HSE06 run on Cd2HgZnSe3S (space group Pmm2), +2.4% biaxial strain in the (001) plane finished: unit-cell parameter a = 4.294 Å, cell length b = 8.686 Å, lattice parameter c = 5.782 Å, density = 5.849 g/cm3, mean nearest-neighbour (NN) spacing = 2.541 Å, minimum first-shell distance around Hg = 2.661 Å
r²SCAN run on MgZn3O4 (space group I-42m) finished: unit-cell parameter a = 4.561 Å, lattice parameter c = 9.106 Å, density = 4.986 g/cm3, mean nearest-neighbour (NN) spacing = 1.967 Å, minimum first-shell distance around Mg = 1.960 Å, maximum first-shell Mg–neighbour separation r_max = 1.960 Å